Simulation summary

## β-Si3N4(0001) with 6.0 OH and 6.0 NH per nm², carrying the product of O-H* + MoCl5 → O-MoCl4* + HCl, reaction MoCl4* + H2 → MoHCl3* + HCl, lateral cell area: 1.50 nm²
r²SCAN+rVV10 results
remark: the precursor's own reaction is doubtful; the slab has a lower form
interatomic distance across the newly formed Mo–H bond in the relaxed product: 1.67 Å

## α-cristobalite SiO2(101) with 4.9 single silanols per nm², reaction O-MoCl4* + BH3 → O-MoHCl3* + BH2Cl (ligand swap with a co-reactant; following O-H* + MoCl5 → O-MoCl4* + HCl; the grafted Mo is bonded to one O of the surface), 1.63 nm² cell
r²SCAN+rVV10 results
interatomic distance of the newly created Mo-H bond in the reaction product: 1.66 Å